Simulation summary

Compound; Symmetry; Theory; Result
CaLiBrCl2; P2_1/m; r2SCAN+rVV10 shifted to the HSE06 gap; "energy at which direct absorption first reaches 1 per micrometre 6.59 eV; computed E_onset − Eg 0.18 eV; energy at which direct absorption first reaches 10 per micrometre 6.82 eV; direct optical absorption coefficient α at λ = 589 nm 0.00 per μm; ideal solar conversion efficiency of a 0.5 micron thick PV cell without phonon-assisted absorption 0.0 %"
Hf6WZn5; Cmmm; r²SCAN; "DOS at EF with SOC 0.64 per eV per atom; atomisation energy per atom including spin-orbit effects 4.47 eV per atom"
C13H14Cl2N2Pb; P21/m; r2SCAN+rVV10; "Pb 6p electron count per atom (filled states) 1.0; occupied Pb 6p band center relative to the valence band maximum -2.34 eV; C 2p electron count per atom (filled states) 2.8; occupied C 2p band center relative to the valence band maximum -4.86 eV; Cl 3p electron count per atom (filled states) 5.6; occupied Cl 3p band center relative to the valence band maximum -1.59 eV"
SrCaNi3; P3m1; r2SCAN+rVV10; "intraband plasma frequency 3.30 eV; Fermi-surface rms average of vF 3.88 ×10⁵ m/s; λ × ρ0 19.5 ×10⁻¹⁶ Ω m²; smallest principal plasma frequency 2.69 eV; highest plasma frequency ωp in any direction 3.56 eV; product of resistivity and electron mean free path along the most favourable axis 16.0 ×10⁻¹⁶ Ω m²"
Rb6TeI2Br2; C2/m; r2SCAN+rVV10; heat of formation -1.60 eV per atom
GaZnPtRh; Pmmm; r²SCAN; "R at λ = 450 nm 46 %; R at λ = 550 nm 53 %; R at λ = 633 nm 55 %; R at λ = 650 nm 55 %"
Ni8V2Ge; C2/m; r²SCAN; "R at λ = 450 nm 65 %; R at λ = 550 nm 63 %; R at λ = 633 nm 63 %; R at λ = 650 nm 63 %"
CrNiCs2S4; Fddd; r2SCAN+rVV10; "on-site magnetic moment m_Ni 0.31 Bohr magnetons; on-site magnetic moment m_Cr -0.40 Bohr magnetons"
Ga2RuSc6; P-62m; r²SCAN; "R at λ = 450 nm 43 %; R at λ = 550 nm 40 %; R at λ = 633 nm 48 %; R at λ = 650 nm 49 %"
InBa3O; Pm-3m; r2SCAN+rVV10; "ε′(633 nm) 1.2; imaginary part of the dielectric function at 633 nm 9.0"
farringtonite-type MgCo2P2O8; -; r2SCAN+U; "density-of-states mass of conduction electrons 20 m_0; NC (300 K) 2.3e+21 cm^-3; gap to the next-higher conduction band in the same spin channel 0.00 eV; effective mass (holes) 35 m_0; valence-band density-of-states effective mass 22 m_0; effective density of states at the valence band edge at 300 K 2.5e+21 cm^-3"
In2PtRh; P4/mmm; r²SCAN; ρλ product along the least favorable axis 16.9 ×10⁻¹⁶ Ω m²